| Crystal | Space group | Case | Functional | Average surface formation energy [J m⁻²] | Mean tensile surface stress averaged over in-plane directions [N/m] |
|---|---|---|---|---|---|
| ordered CuTe₀.₅S₁.₅(021) surface | #9 | outermost layer a half-occupied layer of S, subsurface Cu and S and, on the other side, outermost layer a half-occupied layer of S, subsurface Cu | DFT-r2SCAN | 0.27 | 0.1 |